Calculated properties

Formula	Symmetry	System	Method	Remark	Result
Sr₅Sn₂	-	(001) thin film, thickness ≈ 8 Å, Al substituted for the outermost Sn	DFT (LDA)	-	DOS near EF (about ±0.2 eV) 0.906 states/eV per atom
Pt3Cu	Cmmm	neutral Cu-on-Pt antisite (next to 2 Cu and 10 Pt), 32-atom cell	hybrid DFT (HSE06)	-	DOS near EF (about ±0.4 eV) 0.576 states/eV per atom
tetragonal Fe₁₃Co₃	P4/mmm, #123	neutral Fe vacancy defect (site 4 of 4), simulation box of 32 atoms	DFT (r2SCAN)	-	DOS near EF (about ±0.4 eV) 0.535 states/eV per atom; DOS spin polarization near EF -50.56 %; net spin magnetic moment per cell 77.76 μ_B; maximum spin magnetic moment on a single atom 2.945 μ_B
MgLa2PtO6	P21/c	Cu substituting for Mg, 1 in 4	DD-RSH-CAM	-	computed largest eigenvalue gap in the neighborhood of the Fermi level 4.907 eV; computed gap between the highest occupied and lowest unoccupied levels 4.907 eV; net spin magnetic moment per cell 1 μ_B; maximum spin magnetic moment on a single atom 0.904 μ_B
PtPd4Ni4	I4/mmm	-	DFT (LDA)	-	DOS near EF (about ±0.4 eV) 1.565 states/eV per atom; DOS spin polarization near EF -49.19 %; maximum spin magnetic moment on a single atom 0.773 μ_B
tetragonal NiCu₄ (101)	I4/mmm, #139	9.9 Å thick layer	vdW-DF2	-	DOS near EF (about ±0.2 eV) 0.560 states/eV per atom
tetragonal TiPtAuCu (100)	I-4m2, #119	9.7 Å thick layer	r²SCAN+SOC	-	work function Φ 5.0 eV
Pb2Cd6Se4Te3S	Fmm2	-	PET-OMat-S (machine-learned potential)	-	average volume per atom 34 Å³ per atom
hexagonal Ti₃Ir₂In₃ (10-10)	P-62m, #189	19.0 Å thick layer	r²SCAN+SOC	doubtful: it includes the strain energy of another functional's geometry	surface energy 1.9 J m-2
TiNb4TaC6	P1	neutral Nb vacancy (site 1 of 4), 36-atom cell, from the pure elements	DFT-PBEsol	doubtful: it relaxed to a cell whose proportions differ from the given one's by over 8%	defect formation energy 5.4 eV
cadmium tin diphosphide chalcopyrite	-	Sn-site Ta, site fraction 1/8	DFT (r2SCAN)	-	cell length a 5.919 angstrom; length of lattice vector c 11.58 angstrom; doped-site bond distance d_avg, averaged over the 4 nearest neighbours 2.410 angstrom; atomic volume change ΔΩ/Ω0 -0.584 %
Ir2CoPt	P4mm	(110) surface, 7.6 Å film	DFT (r2SCAN)	doubtful	magnetization M 0.7 μ_B/atom
PbO2	Pnma	Si substituting for Pb, 1 in 8	TM	doubtful: it includes the strain energy of another functional's geometry	energy of substitution -3.9 eV
tetragonal Ga₂AsBi	I-42d, #122	Bi-site Ge, 25% Ge substitution	DFT (r2SCAN)	-	cell length a 5.924 angstrom; length of lattice vector c 11.79 angstrom; doped-site bond distance d_avg, averaged over the 4 nearest neighbours 2.468 angstrom; atomic volume change ΔΩ/Ω0 -4.162 %
hexagonal Ca₃SeC₃ (11-20)	P-6m2, #187	10.1 Å thick layer	WC	-	electron affinity 2.6 eV
tetragonal La₂Y₄Sn₃O₂ (101)	I4/mmm, #139	13.7 Å thick layer	r²SCAN+rVV10	-	surface energy 1.2 J m-2